Calculated properties

- Sb2SSeTe (Pm), sheet, 2 layers: PBE+D3(BJ) mean electron effective mass 0.13 electron masses
- BiSbSeTe₂, Sn_Bi center in a sheet, 1 out of 4: DFT-PBE (remark: doubtful: the moment doesn't fit the electron count, so bands are partly filled on this k-mesh) theoretical widest gap near the Fermi level 0.354 eV, theoretical gap between filled and empty levels 0.000 eV
- CGeSiSn (P3m1, trigonal), neutral Si_Ge center, 36-atom cell, chemical potentials of the pure elements: DFT-PBEsol (remark: doubtful: it includes the strain energy of another functional's geometry) formation energy 0.0 eV
- B11 AgTi(100) slab (P4/nmm, tetragonal), thickness t = 10.2 Å: DFT-PBE density of states within about 0.2 eV of the Fermi level 0.825 states/eV per atom
- ordered Sn₀.₂₅Si₀.₇₅(010) slab (Fmm2, orthorhombic), hydrogen-terminated film, 19.2 Å thick: DFT-PBEsol electron affinity 4.0 eV
- Al₃AsIn₃P₅ (Cm, monoclinic): DFT-PBEsol theoretical band gap 1.4 eV
- AlGaO₃ (R3̄, rhombohedral), neutral Oᵢ center, 40-atom cell, chemical potentials of the pure elements: DFT-PBE (remark: doubtful: it includes the strain energy of another functional's geometry) formation energy 3.7 eV
- Ag₃Pd(112̄0) slab (P6̄m2, hexagonal), thickness t = 8.5 Å: DFT-PBEsol work function 4.4 eV
- TiTa2Ru3 (P4/mmm): PET-OMat-S (machine-learned potential) elastic constant C44 74.93 GPa
- BeZn2S2Te (Imm2), (010) surface, 3.9 Å film: DFT-PBEsol electron affinity 2.6 eV
- monoclinic dicopper tin trisulfide(010) slab, thickness t = 11.6 Å: DFT (r2SCAN) surface energy 0.5 J/m²
- ordered Ga₀.₆Al₀.₄As(010) slab (Cm, monoclinic), thickness t = 4.0 Å: SevenNet-l3i5 (machine-learned potential) surface energy 0.5 J/m²
- AsNaZn (P4/nmm, tetragonal), neutral As_Na center, 24-atom cell, chemical potentials of the pure elements: revPBE+D3(BJ) (remark: doubtful: it includes the strain energy of another functional's geometry) formation energy 2.5 eV
- dhcp palladium: LDA+SOC theoretical band gap 0.0 eV [expt.: Pd (phase not stated): band gap 0 eV (a metal, no gap)]
- Hf4N3 (I4/mmm), (100) surface, 6.8 Å film: DFT-PBE surface energy 1.6 J/m²
- NbO₁₅Ta₅ (P1, triclinic): DFT (r2SCAN) hole mass (harmonic mean over directions) 2.223 m_e, energy of mixing from Ta2O5 and Nb2O5 in the Cm structure 2.062 meV/atom